Simulation summary

glassy Ge0.46Si0.15Te0.05Se0.34 by r2SCAN with HSE06's shift (remark: a learned potential made the glass; this method failed a lab check: Tauc gap, between like materials) -> theoretical E_Tauc 0.747 eV
amorphous germanium bismuth barium oxide (Bi/(Ge+Bi+Ba) = 0.4, Ba/(Ge+Bi+Ba) = 0.1) by r2SCAN+rVV10 (remark: a learned potential made the glass) -> mass density 6.224 g/cm^3, E-modulus 48.6 GPa, mean coordination of the cations 5.00, mean nearest-neighbour bond distance 2.172 Å, ΔE_form -1.75 eV per atom
amorphous N47Si27B15H11 at 1.827 g/cm³ by r2SCAN with HSE06's shift (remark: a learned potential made the glass; this method failed a lab check: refractive index) -> RI at 633 nm 1.773
amorphous Si50P30B20 oxide by r2SCAN+rVV10 (remark: a learned potential made the glass) -> mass density 2.312 g/cm^3, E-modulus 59.3 GPa, mean coordination of the cations 3.88, mean nearest-neighbour bond distance 1.557 Å, ΔE_form -2.63 eV per atom
glassy Sb0.4Te0.12Se0.48 by r2SCAN+rVV10 (remark: a learned potential made the glass) -> mass density 5.347 g/cm^3, E-modulus 19.5 GPa, average coordination number 2.61, mean nearest-neighbour bond distance 2.704 Å, ΔE_form -0.157 eV per atom
glassy Si0.51Ca0.22B0.14Al0.13O1.645 by r2SCAN+rVV10 (remark: a learned potential made the glass) -> mass density 2.464 g/cm^3, E-modulus 64.1 GPa, mean coordination of the cations 4.30, mean nearest-neighbour bond distance 1.845 Å, ΔE_form -3.05 eV per atom
glassy Hf0.87Lu0.13O1.935 by r2SCAN (remark: a learned potential made the glass) -> dielectric constant κ (static) 18.4
glassy Ta0.5Bi0.38Ti0.12O2.06 by r2SCAN+rVV10 (remark: a learned potential made the glass) -> mass density 7.761 g/cm^3, E-modulus 73.9 GPa, mean coordination of the cations 5.65, mean nearest-neighbour bond distance 2.105 Å, ΔE_form -2.55 eV per atom
glassy Ge0.19Te0.31Se0.5 by r2SCAN with HSE06's shift (remark: a learned potential made the glass; this method failed a lab check: Tauc gap, between like materials) -> theoretical E_Tauc 1.09 eV
glassy Ge0.24Te0.26S0.5 by r2SCAN+rVV10 (remark: a learned potential made the glass) -> mass density 3.578 g/cm^3, E-modulus 15.2 GPa, average coordination number 2.51, mean nearest-neighbour bond distance 2.353 Å, ΔE_form -0.171 eV per atom
glassy Si0.63K0.3Al0.07O1.515 by r2SCAN (remark: a learned potential made the glass) -> dielectric constant κ (static) 5.76
glassy SiBLaOxNy (Si:B:La = 68:17:15, O:N = 40:60) by r2SCAN+rVV10 (remark: a learned potential made the glass) -> mass density 3.435 g/cm^3, E-modulus 128 GPa, mean coordination of the cations 4.27, mean nearest-neighbour bond distance 1.897 Å, ΔE_form -1.85 eV per atom
glassy Ti0.5La0.3Hf0.2O1.85 by r2SCAN with HSE06's shift (remark: a learned potential made the glass) -> theoretical E_Tauc 4.38 eV, RI at 633 nm 2.214
glassy Si0.07Sb0.6Te0.17S0.16 by r2SCAN (remark: a learned potential made the glass) -> dielectric constant κ (static) 41.1
glassy Ge–Sb–Se (20 at.% Ge, 10 at.% Sb and 70 at.% Se) by r2SCAN+rVV10 (remark: a learned potential made the glass) -> mass density 4.414 g/cm^3, E-modulus 14.1 GPa, average coordination number 2.51, mean nearest-neighbour bond distance 2.439 Å, ΔE_form -0.162 eV per atom
glassy Hf0.49Ta0.32Y0.19O2.065 by r2SCAN+rVV10 (remark: a learned potential made the glass) -> mass density 8.318 g/cm^3, E-modulus 123 GPa, mean coordination of the cations 6.30, mean nearest-neighbour bond distance 2.114 Å, ΔE_form -3.53 eV per atom
a-Ni0.5W0.12B0.38 by r2SCAN (remark: a learned potential made the glass) -> mass density 9.792 g/cm^3, average coordination number 11.3, mean nearest-neighbour bond distance 2.348 Å, ΔE_form -0.112 eV per atom
a-Co–Hf (80 at.% Co and 20 at.% Hf) by r2SCAN (remark: a learned potential made the glass) -> mass density 10.74 g/cm^3, average coordination number 12.5, mean nearest-neighbour bond distance 2.632 Å, ΔE_form -0.0582 eV per atom
amorphous Si79Al13Y8 oxide by r2SCAN+rVV10 (remark: a learned potential made the glass) -> mass density 2.536 g/cm^3, E-modulus 68.4 GPa, mean coordination of the cations 4.14, mean nearest-neighbour bond distance 1.716 Å, ΔE_form -3.05 eV per atom
glassy Ag0.2Ga0.05Si0.25S0.5 by r2SCAN with HSE06's shift (remark: a learned potential made the glass; this method failed a lab check: Tauc gap, between like materials) -> theoretical E_Tauc 1.56 eV
amorphous Si51B34P15 oxide by r2SCAN with HSE06's shift (remark: a learned potential made the glass) -> theoretical E_Tauc 7.95 eV, RI at 633 nm 1.488
glassy Ge0.21Sb0.22Te0.29Se0.28 by r2SCAN (remark: a learned potential made the glass) -> dielectric constant κ (static) 30.0
amorphous Ti80Bi20 oxide by r2SCAN with HSE06's shift (remark: a learned potential made the glass) -> theoretical E_Tauc 3.77 eV, RI at 633 nm 2.448
amorphous P5Te50S45 by r2SCAN+rVV10 (remark: a learned potential made the glass) -> mass density 4.301 g/cm^3, E-modulus 17.4 GPa, average coordination number 2.24, mean nearest-neighbour bond distance 2.493 Å, ΔE_form 0.0793 eV per atom
glassy B0.31C0.52N0.17 (2.727 g/cc) by r2SCAN+rVV10 (remark: a learned potential made the glass) -> E-modulus 412 GPa, average coordination number 3.45, mean nearest-neighbour bond distance 1.516 Å, ΔE_form 0.0793 eV per atom, pressure (−Tr(σ)/3) 7.2 GPa
amorphous Si51B42K7 oxide by r2SCAN with HSE06's shift (remark: a learned potential made the glass) -> theoretical E_Tauc 7.77 eV, RI at 633 nm 1.468
glassy Al0.63Sr0.21K0.16O1.235 by r2SCAN+rVV10 (remark: a learned potential made the glass) -> mass density 3.127 g/cm^3, E-modulus 78.7 GPa, mean coordination of the cations 5.00, mean nearest-neighbour bond distance 2.225 Å, ΔE_form -3.10 eV per atom
amorphous silicon lanthanum titanium oxide (La/(Si+La+Ti) = 0.31, Ti/(Si+La+Ti) = 0.17) by r2SCAN with HSE06's shift (remark: a learned potential made the glass) -> theoretical E_Tauc 4.37 eV, RI at 633 nm 1.816
glassy Zn0.78W0.17Ge0.05O1.39 by r2SCAN (remark: a learned potential made the glass) -> dielectric constant κ (static) 13.3
amorphous Si71B13Al8Ti8 oxide by r2SCAN+rVV10 (remark: a learned potential made the glass) -> mass density 2.320 g/cm^3, E-modulus 63.0 GPa, mean coordination of the cations 3.90, mean nearest-neighbour bond distance 1.624 Å, ΔE_form -2.94 eV per atom
glassy SiOxNy (O:N = 84:16) by r2SCAN+rVV10 (remark: a learned potential made the glass) -> mass density 2.403 g/cm^3, E-modulus 95.2 GPa, mean coordination of the cations 3.99, mean nearest-neighbour bond distance 1.646 Å, ΔE_form -2.59 eV per atom
glassy Al0.61Si0.22Ge0.17O1.695 by r2SCAN with HSE06's shift (remark: a learned potential made the glass) -> theoretical E_Tauc 4.85 eV, RI at 633 nm 1.615